harmonic transition-state theory on RPBE//rev-vdW-DF2 predicts that Ir(CH₂CHCH₂)(CO)₃* → Ir(CH₂CCH₂)(CO)₃* + H* on Ir(111) precovered with 7.4 O/nm² (simulation cell of 1.61 nm² in the surface plane) (remark: a ligand is bound by another atom than usual; an adsorbed state may be short-lived; the barrier may be far too high, as the path may not begin at the reactant's lowest pose; may be too fast, as any rise to the separated fragments isn't counted) has a log10(kf/s⁻¹) at 200 °C of 4.1, a log10(kf/s⁻¹) at 300 °C of 5.8 and a log10(kf/s⁻¹) at 400 °C of 6.9.

harmonic transition-state theory on rev-vdW-DF2 predicts that *CoH(PF₃)₄ → *CoH(PF₃)₃ + *PF₃ on CoSi(100) (Co/Si-terminated, Si precoverage 15.4 nm⁻²) (simulation cell of 1.56 nm² in the surface plane) (remark: this method missed its lab check on clean surfaces' barriers; the layer is metastable; a lower path, on which other bonds change too, may exist) has a log10(kf/s⁻¹) at 200 °C of -1.8, a log10(kf/s⁻¹) at 300 °C of 0.9, a log10(kf/s⁻¹) at 400 °C of 2.8, a 300 °C reverse rate constant per site at unit coverages, log10(k/s⁻¹) of -5.5 and a log10 of the reactive sticking coefficient at 300 °C of -11.1.

harmonic transition-state theory on rev-vdW-DF2 predicts that the reaction Al(acac)Cl2* → AlCl2* + acac* on Al/Cu-terminated θ-CuAl2(101) (acac: acetylacetonate) (remark: this method missed its lab check on barriers; DFT didn't follow the whole path) has a log10(kf/s⁻¹) at 200 °C of 10.6, a log10(kf/s⁻¹) at 300 °C of 11.4, a log10(kf/s⁻¹) at 400 °C of 11.9, a 300 °C reverse rate constant per site at unit coverages, log10(k/s⁻¹) of 12.1 and a log10 of the reactive sticking coefficient at 300 °C of 0.0.

harmonic transition-state theory on r2SCAN+rVV10//rev-vdW-DF2 predicts that the elementary step Ni(cyclo-CCHCHCHCH)(CH₂CHCH₂)* → Ni(CH₂CHCH₂)* + cyclo-CCHCHCHCH* on NiAl(110) (Al/Ni-terminated) (remark: the same calculation in rev-vdW-DF2 missed its lab check on barriers; an adsorbate's ring lies on the surface, and has nearly left its metal) has a log10(kf/s⁻¹) at 200 °C of 5.2, a log10(kf/s⁻¹) at 300 °C of 6.7 and a log10(kf/s⁻¹) at 400 °C of 7.7.